Calculated properties

crystal  space group  system  functional  N(E) within ~0.4 eV of E<sub>F</sub> [states/eV per atom]
Ca4Co2NiPtN4  Fmmm  -  DFT (LDA)  0.575
In<sub>7</sub>N<sub>3</sub>As<sub>3</sub>Sb  Imm2  ε_[001] = -2.4%, uniaxial  WC  0.145